{"compound": "V6O11", "space_group": "P-1", "system": "(103) surface", "method": "r2SCAN+U", "cation-site NH3 adsorption energy [eV]": -1.33, "E_ads(H2O) − E_ads(NH3) on a metal or metalloid ion [eV]": 0.18}
{"compound": "stetindite (CeSiO4)", "system": "(100) facet", "method": "r2SCAN", "cation-site NH3 adsorption energy [eV]": -0.88}
{"compound": "Rh2Mo3O12", "space_group": "Pbcn", "system": "(100) facet", "method": "r2SCAN+U", "cation-site NH3 adsorption energy [eV]": -2.37}
{"compound": "Ce7Y2Pt2Pa2O24", "space_group": "Imm2", "system": "(132) surface", "method": "r2SCAN", "cation-site NH3 adsorption energy [eV]": -2.39}